r²SCAN+rVV10 gives CaSiAs2 (101) (I-42d, #122) (remark: perhaps lowered by a distortion) a surface formation energy of 0.87 J/m².
DFT-r2SCAN predicts that the (20-1) surface of ScHf3TiMoN6 (C2) has a surface formation energy of 2.08 J/m².
DFT-r2SCAN predicts that Ti4Au6N3 (001) (P4/mmm, #123) has a surface formation energy of 0.63 J/m².
r²SCAN+rVV10 gives BaY2Te4 (001) (I-42d, #122) a surface formation energy of 0.60 J/m².
DFT-r2SCAN predicts that Ca3SnO (30-31) (P6_3/mmc, #194) (remark: perhaps lowered by a distortion) has a surface formation energy of 0.95 J/m².
DFT-r2SCAN gives Bi5Ru2O12 (001) (C2/m, #12) (remark: may be polar) a surface formation energy of 0.42 J/m².
DFT-r2SCAN predicts that SmCo2Si2 (103) (I4/mmm, #139) (spin polarization neglected) has a surface formation energy of 1.82 J/m².
DFT-r2SCAN gives Gd2Pd2O7 (110) (Imma, #74) (remark: may be polar) a surface formation energy of 1.43 J/m².
r²SCAN+rVV10 gives TlGaI4 (102) (P2_1/c, #14) (remark: perhaps lowered by a distortion) a surface formation energy of 0.15 J/m².
DFT-r2SCAN predicts that the (001) surface of SrNdAlGeO6 (P21/m) has a surface formation energy of 1.35 J/m².
DFT-r2SCAN predicts that ScTaC (100) (F-43m, #216) has a surface formation energy of 1.81 J/m².
r²SCAN+rVV10 predicts that Zn2GeTe4 (103) (I-4, #82) has a surface formation energy of 0.52 J/m².